Simulation summary

1. BaAgCl6 in R-3m, no. 166: LDA density of states within about 0.2 eV of the Fermi level 0.451 states/eV per atom
2. Tl2SnCl6 in Fm-3m, no. 225: PBEsol (remark: without LO-TO splitting) highest zone-center phonon 306 cm-1
3. La4PtO8 in Cmmm, no. 65: PBEsol electron effective mass 0.58 m_e
4. Zr2Ag2Mg3Sn in Fmmm, no. 69, with the lattice vectors of Zr2Ag2In3Sn: HISS calculated band gap 0.00 eV
5. MnFeIn in Pnma, no. 62: r²SCAN magnetic moment 2.05 μB/atom
6. Cu2Ge2SSe3 in Cmmm, no. 65: PET-OMat-S (machine-learned potential) (remark: without LO-TO splitting) highest zone-center phonon 224 cm-1
7. AuAg2 in Immm: PBEsol volume 16.7 Å³/atom
8. PtPd4Cu3 in Pmmm, no. 47, with the lattice vectors of PtAu4Cu3: r²SCAN density of states within about 0.2 eV of the Fermi level 0.883 states/eV per atom